Simulation summary

Formula & Symmetry & Method & Longitudinal speed of sound in a polycrystal [km/s] & Transverse speed of sound in a polycrystal [km/s] & Elastic Debye temperature [K] \\
\hline
RuGe & Pm$\bar{3}$m & PET-OMat-S (machine-learned potential) & 5.295 & 2.544 & 353.5 \\